Calculated properties

Bi3CuHf5 [P6_3/mcm], (21-30) face / r2SCAN / γ_surf: 1.12 J/m²
AZTS [I-42m], (103) face / r2SCAN+rVV10 / γ_surf: 0.61 J/m²
tetragonal tungsten silicide, (110) face / r2SCAN / γ_surf: 2.44 J/m²
B4Mn2W [Immm], (110) face / r2SCAN / γ_surf: 2.04 J/m²